r2SCAN gives a (11-20) slab of trigonal Fe2Co (space group P-3m1, #164) (7.9 Å thin film) a magnetic moment per atom of 2.47 μB/atom.

LDA gives monoclinic TaVCdBr6 (space group Cm, #8) a magnetic moment per atom of 0.10 μB/atom.

PBEsol predicts that cubic BaMnIn3 (space group Pm-3m, #221) has a magnetic moment per atom of 0.29 μB/atom.

r2SCAN gives orthorhombic Cu2FeGe3 (space group Cmmm, #65) a magnetic moment per atom of 0.32 μB/atom.

PBEsol gives tetragonal Mn5FeCo4 (space group P4/mmm, #123) a magnetic moment per atom of 1.89 μB/atom.

r2SCAN gives a (100) slab of monoclinic Mg3La2Co2 (space group C2/m, #12) (14.9 Å thin film) a magnetic moment per atom of 0.18 μB/atom.

EV93 predicts that the (110) surface of VMn2Zn (space group P4/mmm) (6.2 Å film) (remark: doubtful) has a magnetic moment per atom of 1.00 μB/atom.

vdW-DF2 predicts that a (110) slab of cubic TiTaFeCo (space group F-43m, #216) (4.2 Å thin film) has a magnetic moment per atom of 0.05 μB/atom.